Calculated properties

orthorhombic BaAl2Si2 (barium aluminum silicide) (Pnma), (010) face, t_film = 6.4 Å / WC (remark: doubtful: it includes the strain energy of another functional's geometry) / surface energy: 0.97 J/m2
hexagonal WN (tungsten nitride) (P6_3mc) / DFT-r2SCAN / density of states within about 0.4 eV of the Fermi level: 0.639 states/eV per atom